Simulation summary

In1 O3 Sc1 (C2/m) by optB86b-vdW => electron band mass 0.43 m_e
Ge4 S3 Se4 Te1 (P3m1), lattice parameters set to Pt₄TeS₃Se₄ values by LDA => computed band gap Eg 0.00 eV
Al1 As1 In1 Sb1 (R3m), (0001) plane strained biaxially by -3.6%, remaining dimensions unchanged by PBE => computed band gap Eg 0.18 eV
Al3 C3 Sc1 (P6₃/mmc), under uniaxial strain of -0.5% in the [0001] direction by PBEsol => lattice parameter along the a axis 3.347 angstrom, lattice constant c 16.56 angstrom, crystal density 3.347 g/cm³, nearest-neighbor distance averaged over all atoms 2.057 angstrom, smallest first-neighbour distance of carbon 1.932 angstrom, longest C–X distance (X = first-shell neighbor) 2.057 angstrom; vs measured: unstrained Al3 C3 Sc1 (P63/mmc): a = 3.355, c = 16.776 Å